First-principles data

1. NbRh3(111) [Pm-3m]/W2C(010) [Pbcn] interface: r²SCAN+rVV10 work of separation 5.22 J/m², shortest distance across 2.06 Å, contact potential 0.477 eV
2. NaMgAs(001) [P4/nmm]/ThOS(001) [P4/nmm] interface: r²SCAN+rVV10 work of separation 0.379 J/m², shortest distance across 2.92 Å, interface dipole -1.70 eV
3. R-3m KPrS2(0001) on P63/mmc MoS2(0001): r²SCAN+rVV10 with HSE06 band edges (remark: 4f levels left out) valence offset (film less substrate) 0.887 eV, conduction offset (film less substrate) 2.52 eV
4. Fe(110) [Im-3m]/AlAs(110) [F-43m] interface: r²SCAN+rVV10 (remark: this method failed a lab check: work of separation) work of separation 2.64 J/m²
5. Nd2O2Se(01-11) [P-3m1] on a BaTiO3(100) [P4mm] substrate: r²SCAN+rVV10 with HSE06 band edges (remark: 4f levels left out) valence offset (film less substrate) 1.73 eV, conduction offset (film less substrate) 1.43 eV
6. interface of SrZrO3 with BaHfxSn1−xO3 (x = 0.75) on a (001) BaHf0.75Sn0.25O3 substrate: a dielectric-dependent hybrid + SOC (remark: this method failed a lab check: barrier for electrons) electron barrier from the first layer into the second 0.210 eV
7. InGaP2(100) [P-4m2] [zincblende (110)]/CuGaSe2(110) [I-42d] interface: r²SCAN+rVV10 work of separation 1.49 J/m², shortest distance across 2.21 Å, interface dipole 0.0742 eV
8. Immm Ti3B4(001) on F-43m AlP(110): r²SCAN+rVV10 with HSE06 band edges (remark: this method failed a lab check: a barrier's change between two metals on one substrate) electron barrier 0.737 eV, hole barrier 1.53 eV
9. BaMg2As2(0001) [P-3m1]/Cu2MgSiSe4(010) [Pmn2_1] interface: r²SCAN+rVV10 work of separation 0.655 J/m², shortest distance across 2.22 Å, interface dipole -0.622 eV
10. TeO2(110) [P4_12_12]/Ca3BiN(110) [Pm-3m] interface: r²SCAN+rVV10 work of separation 2.15 J/m², shortest distance across 1.96 Å, interface dipole 1.98 eV
11. Pnnm PtO2(010) on Pnma YScO3(100): r²SCAN+rVV10 with HSE06 band edges valence offset (film less substrate) 1.68 eV, conduction offset (film less substrate) -2.51 eV
12. NbC(100)/single-layer InSe junction: r²SCAN+rVV10 unrelaxed work of separation 0.512 J/m², spacing 3.09 Å, work function of the contact 3.66 eV, change of vacuum level on adding the sheet 0.466 eV
13. Ag(110) [Fm-3m]/La2TiO5(100) [Pnma]: r²SCAN+rVV10 with HSE06 band edges (remark: this method failed a lab check: a barrier's change between two metals on one substrate) electron barrier 1.65 eV, hole barrier 3.44 eV
14. IrZr on amorphous ZrO2: r²SCAN with HSE06 band edges (remark: a learned potential made the glass; doubtful) hole barrier 4.05 eV
15. AlInAs2(001) [P-4m2] [zincblende (100)] on an YCuO2(11-20) [P6_3/mmc] substrate: r²SCAN+rVV10 with HSE06 band edges valence offset (film less substrate) 1.53 eV, conduction offset (film less substrate) -1.00 eV
16. Mg(0001) [P6_3/mmc]/Na2Se(110) [Fm-3m], fit 3: r²SCAN+rVV10 with HSE06 band edges (remark: this method failed a lab check: a barrier's change between two metals on one substrate) electron barrier 0.432 eV, hole barrier 2.52 eV
17. Tl(0001)/Al-terminated Ti2AlC(0001) (211 MAX type) stack: r²SCAN+rVV10 work of separation 1.17 J/m², work of adhesion (at most twice the metal's surface energy) 0.938 J/m², contact angle 0 degrees, spacing 2.62 Å
18. Pb(111) on YVO4(100) (zircon structure): r²SCAN+rVV10 spacing 2.57 Å
19. ZnV2O6(001) [C2/m]/TiO2(101) [P4_2/mnm] interface: r²SCAN+rVV10 work of separation 1.81 J/m², shortest distance across 1.87 Å, interface dipole -1.17 eV
20. Cmcm ZrGe2(021) on P63/mmc Ti(0001): r²SCAN+rVV10 work of separation 3.64 J/m², shortest distance across 2.47 Å, contact potential 0.0827 eV
21. Ti3Al(0001) [P6_3/mmc]/MgAl2O4(111) [Fd-3m]: r²SCAN+rVV10 with HSE06 band edges (remark: this method failed a lab check: a barrier's change between two metals on one substrate) electron barrier 2.26 eV, hole barrier 5.01 eV
22. Al(110) [Fm-3m]/GaAs(110) [F-43m] interface: r²SCAN+rVV10 shortest distance across 2.50 Å, interface dipole -0.531 eV
23. Fm-3m TiC(100) on F-43m GaSb(100): r²SCAN+rVV10 (remark: this method failed a lab check: work of separation) work of separation 1.09 J/m²
24. a-SiO2/a-HfO2 interface with Mg–Ge oxide interlayer (cation ratio 75:25): r2SCAN (remark: a learned potential made the glass) threshold shift -0.305 V, added thickness 1.77 Å, energy per cation from its crystalline oxide 0.135 eV